Computed values

## Ge4SeTe3 (Cm)
PBEsol results
lattice constant a: 7.276 Å
lattice constant b: 4.100 Å
lattice constant c: 13.64 Å